Simulation summary

Calculations on NbAu2 (space group No. 191) ((0001) plane strained biaxially by +1%) with HSE06 yield a density of states within about 0.2 eV of the Fermi level of 0.206 states/eV per atom.